Calculated properties

Within GGA-PBEsol, CsSnGaF6 (P1) (-2.4% uniaxial strain along [001]) is found to have a V/N of 18 Å^3/atom.